Computed values

* In3Ga2AsSb4 in R3m, -1.5% uniaxial strain along [0001]: DFT (PBEsol) minimum optical phonon frequency ω_min at the Γ point (imaginary modes negative) 25.51 cm⁻¹
* KLaIn2I5Cl in P1: DFT (PBEsol) minimum optical phonon frequency ω_min at the Γ point (imaginary modes negative) 25.28 cm⁻¹, average ε_∞ 4.404, directionally averaged long-wavelength refractive index 2.099
* Sn1 V2 in I4/mmm, +2% biaxial strain in the (100) plane: GAM minimum optical phonon frequency ω_min at the Γ point (imaginary modes negative) 186.2 cm⁻¹
* Sc4GaN5 in C2/m: PET-OMat-S (machine-learned potential) minimum optical phonon frequency ω_min at the Γ point (imaginary modes negative) 102.0 cm⁻¹
* ordered K1.5Rb0.5GeAs2 in Cm, -1% uniaxial strain along [100]: r2SCAN meta-GGA minimum optical phonon frequency ω_min at the Γ point (imaginary modes negative) 59.29 cm⁻¹
* Bi3 La3 Se1 Te2 Y3 in Cm, at 1 GPa: PET-MAD-S 1.6 (machine-learned potential) minimum optical phonon frequency ω_min at the Γ point (imaginary modes negative) 41.10 cm⁻¹
* ordered Mg0.25Zn0.75Te0.25Se0.75 in Pm: DFT (PBEsol) minimum optical phonon frequency ω_min at the Γ point (imaginary modes negative) 49.63 cm⁻¹
* ordered Mg0.4Hg0.6Se0.6Te0.4 in R3m, +3% biaxial strain in the (0001) plane: PET-OMAD-S+D3(BJ) (machine-learned potential) minimum optical phonon frequency ω_min at the Γ point (imaginary modes negative) 11.35 cm⁻¹